HgMg2SeTe2 in P3m1, no. 156
functional: PBE+D3(BJ)
lowest optical phonon at the zone centre (negative if imaginary): 14.37 cm⁻¹

Co2PBr in P-6m2, no. 187, -1% isotropic strain within the (0001) plane
functional: MACE-MPA-0 (machine-learned potential)
lowest optical phonon at the zone centre (negative if imaginary): 58.10 cm⁻¹

WVO4 in Cmmm, no. 65
functional: MACE-MPA-0 (machine-learned potential)
remark: doubtful: it relaxed to a cell whose proportions differ from the given one's by over 8%
lowest optical phonon at the zone centre (negative if imaginary): 134.4 cm⁻¹

marcasite-type RuAs2
functional: RPBE
lowest optical phonon at the zone centre (negative if imaginary): 123.3 cm⁻¹

ordered GaTe0.5Se0.5, two-dimensional crystal
functional: DFT (LDA)
lowest optical phonon at the zone centre (negative if imaginary): 49.18 cm⁻¹

InBN2 in P-4m2, no. 115
functional: PET-OMat-S+D3(BJ) (machine-learned potential)
lowest optical phonon at the zone centre (negative if imaginary): 242.8 cm⁻¹

Mg2TlAlCl8 in Cmmm, no. 65
functional: PET-MAD-S 1.6 (machine-learned potential)
lowest optical phonon at the zone centre (negative if imaginary): -43.61 cm⁻¹

CdHgTe2 in P3m1, +1% uniaxial strain along [11-20]
functional: DFT-r2SCAN
lowest optical phonon at the zone centre (negative if imaginary): 22.04 cm⁻¹

ordered Sn0.5Si0.5C in P-4m2, no. 115, -3% isotropic strain within the (110) plane
functional: MACE-MPA-0 (machine-learned potential)
lowest optical phonon at the zone centre (negative if imaginary): 192.0 cm⁻¹

monoclinic HfO2
functional: DFT-PBEsol
remark: doubtful
lowest optical phonon at the zone centre (negative if imaginary): 118.2 cm⁻¹

Cd2PCl in P3m1
functional: PET-OMat-S (machine-learned potential)
lowest optical phonon at the zone centre (negative if imaginary): 38.02 cm⁻¹

ordered Ta0.2Nb0.8N in R-3m, no. 166
functional: PET-OMAD-S (machine-learned potential)
lowest optical phonon at the zone centre (negative if imaginary): 83.07 cm⁻¹

Fe2PtNi in Pmmm, no. 47
functional: EAM (force field)
lowest optical phonon at the zone centre (negative if imaginary): 92.72 cm⁻¹

BiTe in Fm-3m, no. 225, +0.5% isotropic strain within the (110) plane
functional: DFT (LDA)
lowest optical phonon at the zone centre (negative if imaginary): 104.4 cm⁻¹

CdHgSSe in P3m1, no. 156, +2% isotropic strain within the (0001) plane
functional: DFT (LDA)
lowest optical phonon at the zone centre (negative if imaginary): 29.05 cm⁻¹

PdRu3Si4 in Amm2, no. 38
functional: MACE-MPA-0 (machine-learned potential)
lowest optical phonon at the zone centre (negative if imaginary): 69.02 cm⁻¹

CuAlNBr in R3m, no. 160
functional: PET-OMat-S (machine-learned potential)
lowest optical phonon at the zone centre (negative if imaginary): 64.52 cm⁻¹

MnFeCo in I4mm
functional: MACE-MPA-0 (machine-learned potential)
lowest optical phonon at the zone centre (negative if imaginary): 129.5 cm⁻¹

YAlN2 in C2/m, no. 12
functional: DFT-r2SCAN
lowest optical phonon at the zone centre (negative if imaginary): -71.63 cm⁻¹

PbFBr in P4/nmm, no. 129, with the lattice vectors of PbFCl
functional: DFT-PBEsol
lowest optical phonon at the zone centre (negative if imaginary): 53.94 cm⁻¹
mean electronic relative permittivity: 5.857
long-wavelength refractive index (mean over directions): 2.420

Cd4S2SeTe in P3m1
functional: DFT-r2SCAN
lowest optical phonon at the zone centre (negative if imaginary): 25.13 cm⁻¹

LaCo3Si2 in P6/mmm, no. 191
functional: SevenNet-l3i5 (machine-learned potential)
lowest optical phonon at the zone centre (negative if imaginary): 52.16 cm⁻¹

ZrGeO4 in C2/m, no. 12
functional: rigid-ion Morse (force field)
remark: doubtful: it relaxed to a cell whose proportions differ from the given one's by over 8%
lowest optical phonon at the zone centre (negative if imaginary): -98.74 cm⁻¹

Na3In in Fm-3m, no. 225, with the lattice vectors of Na3Hg
functional: PET-OMat-S (machine-learned potential)
lowest optical phonon at the zone centre (negative if imaginary): 82.45 cm⁻¹